Simulation summary

Crystal; Space group; System; Method; Phonon frequency below which 50% of the heat is carried for a grain size of 100 nm [1/cm]; Phonon frequency below which 90% of the heat is carried for a grain size of 100 nm [1/cm]
CaScAlSiO6; P21/c; at 300 K; r²SCAN; 104; 281
Sr2PtSnO6; P21/c, monoclinic; T = 300 K; r²SCAN; 74; 348
NiCo5O12; P-1, triclinic; T = 600 K; r²SCAN+U+rVV10; 188; 355
Sr3MnTi2O9; P-3m1, trigonal; T = 600 K; r²SCAN+U; 176; 397
MgMo2O4; Fd-3m, cubic; T = 300 K; r²SCAN+U; 93; 198
ReBr3; R-3m, rhombohedral; T = 300 K; r²SCAN+rVV10; 19; 62
LuMoO4; C2/c, monoclinic; T = 300 K; r²SCAN+U; 81; 351
CuGeO3; C2/m; at 600 K; r²SCAN+rVV10; 97; 264
In2Se3; Imm2; at 300 K; r²SCAN+rVV10; 43; 85
NaBaP; P-62m, hexagonal; T = 300 K; r²SCAN+rVV10; 50; 147
Ca4RhO6; R-3c, rhombohedral; T = 600 K; r²SCAN; 94; 302
Ca4Bi2Te; I-42d, tetragonal; T = 600 K; r²SCAN+rVV10; 37; 73